LuAg₄Sc₃S₈ (space group R3m, #160) by r2SCAN → calculated VBM–CBM gap 1.61 eV